Computed values

According to r²SCAN on r²SCAN+rVV10 geometries, a surface Pt atom (bonded to 9 Pt, and to O of the adsorbate; level with the adsorbate-free surface's top heavy atom) beside intact adsorbed iPrOH on bare Pt(111) (coverage 0.94 per nm²) has a net Bader charge of the platinum atom in the ground state of 0.11 e and a Bader charge of Pt with the core hole (hole charge included) of 0.13 e.
At the r2SCAN level, Nb-site Pt (PtNb) in niobium trialuminide [No. 139] shows a Bader charge on Pt of -2.97 e, a Pt magnetic moment of 0 μB, a relaxation volume of -1.5 Å3 and a closest Pt-Al contact of 2.52 angstrom.
At the r2SCAN level, an extra Pt atom in amorphous Ir45Ta55 (relaxed from the largest voids, mean over sites) (remark: a learned potential made the glass) shows a QTAIM charge of Pt at the saddle point of the hop with the smallest migration barrier of -1.29 e, a Bader volume of Pt at the transition state of the easiest hop of 19.6 Å3, a magnetic moment of Pt at the easiest hop's saddle of 0 μB and a d_min(Pt–X), X = any atom, at the lowest-energy-barrier saddle point of 2.51 angstrom.
According to r2SCAN, Nb-site Pt (PtNb) in niobium disilicide [No. 180] has a Bader charge on Pt of -1.07 e, a Pt magnetic moment of 0 μB, a relaxation volume of -2.4 Å3, a closest Pt-Si contact of 2.62 angstrom and a closest Pt-Nb contact of 3.24 angstrom.
At the r2SCAN level, vacancy-assisted Pt migration in titanium disilicide [No. 63] (on Si's site, paired with a vacancy of Si, axes a < c < b) shows a Bader atomic charge of platinum in the transition-state configuration of -1.14 e, a Pt magnetic moment at the saddle point of 0 μB, a relaxation volume at the saddle point of -1.9 Å3, a nearest platinum-silicon distance at the transition state of 2.59 angstrom and a nearest platinum-titanium distance at the transition state of 2.61 angstrom.
According to r²SCAN on r²SCAN+rVV10 geometries, a Pt atom (bonded to 4 C, and to Ta of the surface) of intact adsorbed Pt(MeCp)Me3 on structurally distorted (100)-oriented cubic TaN with a bare surface (coverage 0.65 per nm²) (remark: the thin slab distorts; the surface is metastable, as it has a lower form; partly dissociated, with a bond stretched by over 18%) has a net Bader charge of the platinum atom in the ground state of 0.18 e, a Bader charge of Pt with the core hole (hole charge included) of 0.24 e and a change in adsorbate Bader electron population from the ground state to the core-hole state (overestimates electron transfer) of 0.62.
At the r2SCAN level, vacancy-assisted Pt migration in tungsten monocarbide [No. 187] (on W's site, paired with a vacancy of W) shows a Q_Bader(Pt), lowest-energy state of 0.10 e, a magnetic moment of Pt in the lowest-energy state of 0 μB, a ΔV_rel (ground state) of -1.5 Å3 and a closest Pt-C contact in the lowest-energy structure of 2.17 angstrom.